Calculated properties

ωB97X-D3(BJ) predicts that the gas-phase abstraction Ru(PhEt)(chd) + H → Ru(cyclo[C(CHCH3)CHCHCHCHCH])(chd) + H2 (PhEt: ethylbenzene, chd: 1,3-cyclohexadiene) has a S(products) − S(reactants) at 298 K and 1 bar of 23.5 J/(mol K) and a zero-point energy correction to the reaction enthalpy of -10.7 kJ/mol.